Calculated properties

Compound & Case & Theory & Remark & Hf 4f7/2 core-level shift with respect to the substrate line [eV] \\
\hline
pristine ($\bar{1}$11) facet of m-HfO$_{2}$ & surface Hf atom (bonded to 7 O, and to O of the adsorbate; 1.5 Å below the adsorbate-free surface's top heavy atom) beside reacted H2O2 (split into HO2 (on Hf) and H (on O)), coverage 0.76 per nm² & PBEsol ΔSCF on r2SCAN+rVV10 geometries & its lab check passed, but had no case like this; other products may be lower; less sure for a transition metal in a compound & 0.15 \\